Simulation summary

| Compound | Space group | Theory | Result |
|---|---|---|---|
| monoclinic thallium manganese fluoride TlMnF₄ | C2/c, monoclinic | r2SCAN+U | average QTAIM atomic volume of Tl 27.3 Å3; average QTAIM atomic volume of Mn 7.7 Å3; average QTAIM atomic volume of F 13.9 Å3 |
| orthorhombic titanium nickel hydride TiNiH₃ | Cmcm, orthorhombic | DFT (r2SCAN) | average QTAIM atomic volume of Ti 9.1 Å3; average QTAIM atomic volume of Ni 11.5 Å3; average QTAIM atomic volume of H 4.5 Å3 |
| orthorhombic CaSn₄ intermetallic | Cmcm, orthorhombic | DFT (r2SCAN) | average QTAIM atomic volume of Ca 15.2 Å3; average QTAIM atomic volume of Sn 30.6 Å3 |
| tetragonal Pd₂Pt₆Ga intermetallic | P4₂/mnm, tetragonal | DFT (r2SCAN) | average QTAIM atomic volume of Pd 13.9 Å3; average QTAIM atomic volume of Pt 16.1 Å3; average QTAIM atomic volume of Ga 10.4 Å3 |